DFT results

* LaNiRhSn2 (P4/nmm): PET-OMat-S (machine-learned potential) enthalpy of formation -0.68 eV per atom
* Ta8Rh2GaSn (P422): PET-OMAD-S (machine-learned potential) enthalpy of formation -0.15 eV per atom
* β-PtO2 (Pnnm): SevenNet-0 (machine-learned potential) enthalpy of formation -0.49 eV per atom; vs measured: PtO2 (phase not stated): formation enthalpy = -134 kJ/mol (298 K)
* UCoGe (Pnma): MACE-MPA-0 (machine-learned potential) enthalpy of formation -0.36 eV per atom
* CsK2Au3C6 (C2/m): WC (remark: doubtful: it includes the strain energy of another functional's geometry) enthalpy of formation 0.36 eV per atom
* Sc6BiSe3 (P2_1/m): rMS-RPBEl (remark: doubtful: it includes the strain energy of another functional's geometry) enthalpy of formation -1.05 eV per atom
* Mg4Ag3Sn (R-3m): PBEsol enthalpy of formation -0.21 eV per atom
* In2GaPSb2 (I-4m2): mBEEF (remark: doubtful: it includes the strain energy of another functional's geometry) enthalpy of formation -0.19 eV per atom
* FeCoPI (Pmm2), sheet, 1 layer: MACE-MPA-0 (machine-learned potential) (remark: doubtful: it includes the strain energy of another functional's geometry) enthalpy of formation 0.07 eV per atom
* Mn5Al (Cmmm): TM (remark: doubtful: it includes the strain energy of another functional's geometry) enthalpy of formation -0.09 eV per atom
* TaNb9 (P4/mmm): HSE06 (remark: doubtful: it includes the strain energy of another functional's geometry) enthalpy of formation 0.01 eV per atom
* RuIr (P-6m2): PBEsol enthalpy of formation -0.01 eV per atom
* Mo3PtS4Te4 (R3m): LDA (remark: doubtful: it includes the strain energy of another functional's geometry) enthalpy of formation -0.57 eV per atom
* Sc2InS (R3m): HSE06 (remark: doubtful: it includes the strain energy of another functional's geometry) enthalpy of formation -1.27 eV per atom
* Ru2CuAl3 (Cmmm): MACE-MPA-0 (machine-learned potential) enthalpy of formation -0.62 eV per atom
* Pt4Cu5 (I4/mmm): MACE-MPA-0 (machine-learned potential) enthalpy of formation -0.10 eV per atom
* Ru3Ga2Al (Cmmm): OFR2 (remark: doubtful: it includes the strain energy of another functional's geometry) enthalpy of formation -0.41 eV per atom
* BaZnTiSe4 (P4/nbm): r2SCAN enthalpy of formation -1.48 eV per atom
* LiMgInO3 (Imm2): PBEsol+D3(BJ) (remark: doubtful: it includes the strain energy of another functional's geometry) enthalpy of formation -2.18 eV per atom
* Ni2SnS4 (Fd-3m): r2SCAN enthalpy of formation -0.36 eV per atom
* La3Ir7Rh2 (R-3m): PBEsol enthalpy of formation -0.51 eV per atom
* Ti2CrSi2 (P4/mbm): HSE06 enthalpy of formation -0.48 eV per atom
* Co2NiAl5 (R-3m): MACE-MPA-0 (machine-learned potential) enthalpy of formation 0.00 eV per atom
* Y4Zr3O12 (R-3): r2SCAN enthalpy of formation -3.82 eV per atom